r2SCAN predicts that a Zn atom (bonded to 4 O; 3.88 Å from the defect) at an O vacancy holding one H (charge -1; as H on metal; the missing O was bonded to 1 In, 1 Ga and 1 Zn; nearest metals Zn at 1.6 Å, In at 2.0 Å, Ga at 2.5 Å, Zn at 3.1 Å and Zn at 3.5 Å) in a-InGaZnO₄ (cooling rate 270 K/ps) (remark: not checked against measurements; a learned potential made the glass; it may ionize in a larger cell; metals trap two of the electrons, and in HSE06 such forms are almost never as stable as charge +1; includes a lasting rearrangement of the glass; without the cell's charged background, about 0.2 eV higher per unit of positive charge; with the core hole its sign may differ) has an initial-state ΔBE(Zn 1s) vs. the Zn mean in the defect-free film of 0.29 eV and a Zn 1s binding energy shift in the initial-state approximation, relative to the same atom without the defect of 0.04 eV.